Simulation summary

With harmonic transition-state theory on r2SCAN+rVV10//rev-vdW-DF2, we obtain for H loss from adsorbed MoO(NH₃) to give MoO(NH₂)* and H* on β-Mo₂N(001) with Mo/N termination (remark: the same calculation in rev-vdW-DF2 missed its lab check on barriers) a 200 °C forward rate constant, log10(k/s⁻¹) of 9.2, a 300 °C forward rate constant, log10(k/s⁻¹) of 9.8, a 400 °C forward rate constant, log10(k/s⁻¹) of 10.1 and a log10(k_rev/s⁻¹) at 300 °C, per site at unit coverages of -2.5.
Calculations on the reaction MoOCl4* + SiH3* → MoOCl3* + SiH3Cl* on Si-terminated hexagonal MoSi2(10-11) with harmonic transition-state theory on rev-vdW-DF2 (remark: this method missed its lab check on barriers; close to its periodic image, so may depend on the cell's size; only an estimate, as no saddle converged; further bonds break past the saddle) yield a log10(kf/s⁻¹) at 200 °C, per site at unit coverages of -6.0, a log10(kf/s⁻¹) at 300 °C, per site at unit coverages of -2.7, a log10(kf/s⁻¹) at 400 °C, per site at unit coverages of -0.4 and a log10(k_rev/s⁻¹) at 300 °C, per site at unit coverages of -3.0.